Computed values

1. VFeCo2 (P4/mmm, #123): DFT (r2SCAN) square root of the Fermi-surface average of v_F² 3.61 10⁵ m/s, ωp (E ∥ a) 5.05 eV, b-axis plasma energy ħω_p 5.05 eV, plasma frequency along the c axis 4.21 eV
2. FeCo2Al4 (I4/mmm, #139): DFT (r2SCAN) square root of the Fermi-surface average of v_F² 4.60 10⁵ m/s, ωp (E ∥ a) 3.19 eV, b-axis plasma energy ħω_p 3.19 eV, plasma frequency along the c axis 2.81 eV
3. Ru5ZnAl7 (P-1): DFT (r2SCAN) square root of the Fermi-surface average of v_F² 4.18 10⁵ m/s, ωp (E ∥ a) 3.04 eV, b-axis plasma energy ħω_p 3.19 eV, plasma frequency along the c axis 3.21 eV
4. MnFe5Co6 (Immm, #71): DFT (r2SCAN) square root of the Fermi-surface average of v_F² 8.79 10⁵ m/s, ωp (E ∥ a) 5.80 eV, b-axis plasma energy ħω_p 5.55 eV, plasma frequency along the c axis 5.78 eV
5. VRu6Ir2 (Cmcm): DFT (r2SCAN) square root of the Fermi-surface average of v_F² 3.45 10⁵ m/s, ωp (E ∥ a) 4.22 eV, b-axis plasma energy ħω_p 4.07 eV, plasma frequency along the c axis 4.00 eV
6. CoIrAl2 (Fm-3m, #225): DFT (r2SCAN) square root of the Fermi-surface average of v_F² 6.43 10⁵ m/s, ωp (E ∥ a) 4.42 eV, b-axis plasma energy ħω_p 4.42 eV, plasma frequency along the c axis 4.42 eV
7. MoAlSi (P3212, #153): DFT (r2SCAN) square root of the Fermi-surface average of v_F² 2.92 10⁵ m/s, ωp (E ∥ a) 2.43 eV, b-axis plasma energy ħω_p 2.43 eV, plasma frequency along the c axis 3.84 eV
8. YRuSi (P4/nmm): DFT (r2SCAN) square root of the Fermi-surface average of v_F² 3.86 10⁵ m/s, ωp (E ∥ a) 3.46 eV, b-axis plasma energy ħω_p 3.46 eV, plasma frequency along the c axis 3.45 eV
9. TaCo4Al3 (I4/mmm): DFT (r2SCAN) square root of the Fermi-surface average of v_F² 4.64 10⁵ m/s, ωp (E ∥ a) 3.84 eV, b-axis plasma energy ħω_p 3.84 eV, plasma frequency along the c axis 2.09 eV
10. CsCl-type ScIr: DFT (r2SCAN) square root of the Fermi-surface average of v_F² 6.76 10⁵ m/s, ωp (E ∥ a) 3.57 eV, b-axis plasma energy ħω_p 3.57 eV, plasma frequency along the c axis 3.57 eV
11. MnAl (Pmma, #51): DFT (r2SCAN) square root of the Fermi-surface average of v_F² 3.17 10⁵ m/s, ωp (E ∥ a) 2.93 eV, b-axis plasma energy ħω_p 3.05 eV, plasma frequency along the c axis 2.71 eV
12. NbRh (P4/mmm, #123): DFT (r2SCAN) square root of the Fermi-surface average of v_F² 6.72 10⁵ m/s, ωp (E ∥ a) 7.62 eV, b-axis plasma energy ħω_p 7.62 eV, plasma frequency along the c axis 7.81 eV
13. Co4AlGe3 (R3, #146): DFT (r2SCAN) square root of the Fermi-surface average of v_F² 4.02 10⁵ m/s, ωp (E ∥ a) 2.60 eV, b-axis plasma energy ħω_p 2.60 eV, plasma frequency along the c axis 2.87 eV
14. TiCoRu2Al2 (P3m1): DFT (r2SCAN) square root of the Fermi-surface average of v_F² 3.19 10⁵ m/s, ωp (E ∥ a) 3.22 eV, b-axis plasma energy ħω_p 3.22 eV, plasma frequency along the c axis 2.21 eV
15. ThIr (Cmcm): DFT (r2SCAN) square root of the Fermi-surface average of v_F² 6.82 10⁵ m/s, ωp (E ∥ a) 5.64 eV, b-axis plasma energy ħω_p 4.86 eV, plasma frequency along the c axis 6.12 eV
16. Co2TiSi (Fm-3m, #225): DFT (r2SCAN) square root of the Fermi-surface average of v_F² 4.48 10⁵ m/s, ωp (E ∥ a) 2.99 eV, b-axis plasma energy ħω_p 2.99 eV, plasma frequency along the c axis 2.99 eV
17. ScTaAl2 (I4/mmm, #139): DFT (r2SCAN) square root of the Fermi-surface average of v_F² 4.06 10⁵ m/s, ωp (E ∥ a) 4.12 eV, b-axis plasma energy ħω_p 4.12 eV, plasma frequency along the c axis 3.86 eV
18. Ta2FeOsAl2 (C2/m, #12): DFT (r2SCAN) square root of the Fermi-surface average of v_F² 3.65 10⁵ m/s, ωp (E ∥ a) 4.35 eV, b-axis plasma energy ħω_p 3.50 eV, plasma frequency along the c axis 3.72 eV
19. HfNiAl (Imma): DFT (r2SCAN) square root of the Fermi-surface average of v_F² 3.71 10⁵ m/s
20. Mn3Ir5 (Cmmm, #65): DFT (r2SCAN) square root of the Fermi-surface average of v_F² 3.92 10⁵ m/s, ωp (E ∥ a) 4.30 eV, b-axis plasma energy ħω_p 4.77 eV, plasma frequency along the c axis 4.97 eV
21. MoIr2 (Pnma): DFT (r2SCAN) square root of the Fermi-surface average of v_F² 4.53 10⁵ m/s, ωp (E ∥ a) 4.44 eV, b-axis plasma energy ħω_p 3.31 eV, plasma frequency along the c axis 3.57 eV
22. Cu3Au-type TiIr3: DFT (r2SCAN) square root of the Fermi-surface average of v_F² 5.28 10⁵ m/s, ωp (E ∥ a) 5.88 eV, b-axis plasma energy ħω_p 5.88 eV, plasma frequency along the c axis 5.88 eV
23. L21 Co2TaGa: DFT (r2SCAN) square root of the Fermi-surface average of v_F² 5.37 10⁵ m/s, ωp (E ∥ a) 3.27 eV, b-axis plasma energy ħω_p 3.27 eV, plasma frequency along the c axis 3.27 eV
24. Ta2Co3IrGa2 (P-4m2): DFT (r2SCAN) square root of the Fermi-surface average of v_F² 3.62 10⁵ m/s, ωp (E ∥ a) 2.07 eV, b-axis plasma energy ħω_p 2.07 eV, plasma frequency along the c axis 2.30 eV
25. Fe2Al3 (I4/mmm, #139): DFT (r2SCAN) square root of the Fermi-surface average of v_F² 2.80 10⁵ m/s, ωp (E ∥ a) 3.44 eV, b-axis plasma energy ħω_p 3.44 eV, plasma frequency along the c axis 1.66 eV
26. C15 SrAl2: DFT (r2SCAN) square root of the Fermi-surface average of v_F² 7.76 10⁵ m/s, ωp (E ∥ a) 5.39 eV, b-axis plasma energy ħω_p 5.39 eV, plasma frequency along the c axis 5.39 eV
27. Co4Ni5Al (Cmmm, #65): DFT (r2SCAN) square root of the Fermi-surface average of v_F² 3.79 10⁵ m/s, ωp (E ∥ a) 5.12 eV, b-axis plasma energy ħω_p 4.20 eV, plasma frequency along the c axis 4.98 eV
28. TaRuSi (Pnma, #62): DFT (r2SCAN) square root of the Fermi-surface average of v_F² 2.92 10⁵ m/s, ωp (E ∥ a) 2.51 eV, b-axis plasma energy ħω_p 3.00 eV, plasma frequency along the c axis 3.80 eV
29. MnFeCo2 (P4/nmm, #129): DFT (r2SCAN) square root of the Fermi-surface average of v_F² 4.33 10⁵ m/s, ωp (E ∥ a) 4.52 eV, b-axis plasma energy ħω_p 4.52 eV, plasma frequency along the c axis 0.49 eV
30. TiNi12Si3 (Im-3m): DFT (r2SCAN) square root of the Fermi-surface average of v_F² 2.27 10⁵ m/s, ωp (E ∥ a) 2.41 eV, b-axis plasma energy ħω_p 2.41 eV, plasma frequency along the c axis 2.41 eV
31. TaRh (Pmma, #51): DFT (r2SCAN) square root of the Fermi-surface average of v_F² 5.13 10⁵ m/s, ωp (E ∥ a) 5.01 eV, b-axis plasma energy ħω_p 6.71 eV, plasma frequency along the c axis 5.86 eV
32. Ta2NiAl3 (R-3m): DFT (r2SCAN) square root of the Fermi-surface average of v_F² 3.82 10⁵ m/s, ωp (E ∥ a) 3.39 eV, b-axis plasma energy ħω_p 3.39 eV, plasma frequency along the c axis 3.79 eV